{"formula": "wurtzite AlN", "sg": "No. 186", "case": "Sc–N defect pair (Sc_Al–N_i), charge +2, spin 1/2, about Cs symmetry, nucleus: Al with 4 N at 1.85 to 1.95 Å, 4.49 Å from the atom with the most spin, mean of 2 alike", "xc": "DD-PBE0 on HSE06 geometries", "remark": "the isotropic part lacks core polarization", "isotropic ²⁷Al hyperfine coupling a [MHz]": 2.51, "axial ²⁷Al hyperfine coupling b (A∥ = a + 2b) [MHz]": 0.52}
{"formula": "C", "sg": "No. 227", "case": "Al–C defect pair (Al_C–C_i), charge 0, spin 1/2, about C1 symmetry, nucleus: Al with 5 C at 1.79 to 2.24 Å, part of the defect, 4.11 Å from the atom with the most spin", "xc": "DD-PBE0 on HSE06 geometries", "remark": "the isotropic part lacks core polarization", "isotropic ²⁷Al hyperfine coupling a [MHz]": 1.45, "axial ²⁷Al hyperfine coupling b (A∥ = a + 2b) [MHz]": 1.23}
{"formula": "corundum (Al2O3)", "case": "Ca–vacancy defect pair (Ca_Al–V_O), charge 0, spin 1/2, about C1 symmetry, nucleus: Al with 5 O at 1.80 to 1.97 Å, 2.91 Å from the atom with the most spin", "xc": "HSE06", "remark": "the isotropic part lacks core polarization", "isotropic ²⁷Al hyperfine coupling a [MHz]": 82.8, "axial ²⁷Al hyperfine coupling b (A∥ = a + 2b) [MHz]": 10.5}
{"formula": "hafnon (HfSiO4)", "case": "Al–N defect pair (Al_Si–N_O), charge +1, spin 1/2, about C1 symmetry, nucleus: Al with 3 O at 1.69 to 1.71 Å and 1 N at 1.94 Å, part of the defect, 1.94 Å from the atom with the most spin", "xc": "r²SCAN on HSE06 geometries", "remark": "this charge is never the stable one; the isotropic part lacks core polarization", "isotropic ²⁷Al hyperfine coupling a [MHz]": -21.6, "axial ²⁷Al hyperfine coupling b (A∥ = a + 2b) [MHz]": 0.40}
{"formula": "rutile SnO2", "sg": "P42/mnm", "case": "Al on Sn's site next to Ta on Sn's site, charge +1, spin 1/2, about Cs symmetry, nucleus: Al with 6 O at 1.91 to 2.11 Å, part of the defect, 2.03 Å from the atom with the most spin", "xc": "DD-PBE0 on HSE06 geometries", "remark": "the isotropic part lacks core polarization", "isotropic ²⁷Al hyperfine coupling a [MHz]": -16.7, "axial ²⁷Al hyperfine coupling b (A∥ = a + 2b) [MHz]": 0.97}